Within r²SCAN+rVV10, the etch step *Al + *OH + HF(g) → *Al-F + H2O(g) (HF turning OH into H2O) on amorphous Al2O3 with a surface OH concentration of 7.2 × 10¹⁴ cm⁻² (cell area 1.11 nm²) (remark: one patch of a glass that a learned potential made; other bonds change too; the surface is metastable, as it has a lower form) is found to have a TS Bader partial charge on the reacting O atom of -1.37 e, a TS Bader partial charge on the reacting F atom of -0.82 e and a TS Bader partial charge on the reacting H atom of 0.69 e. Within r²SCAN+rVV10, the reaction O-H* + AlMe3 → O-AlMe2* + CH4 (first ligand exchange) on dried amorphous SiO2, with strained, exposed Si and 1.4 free OH per nm² (surface supercell of 1.45 nm²) (remark: one patch of a glass that a learned potential made) is found to have a QTAIM (Bader) charge of the reacting O atom at the transition state of -1.57 e, a QTAIM (Bader) charge of the reacting H atom at the transition state of 0.54 e, a QTAIM (Bader) charge of the reacting Al atom at the transition state of 2.42 e and a QTAIM (Bader) charge of the reacting C atom at the transition state of -0.67 e.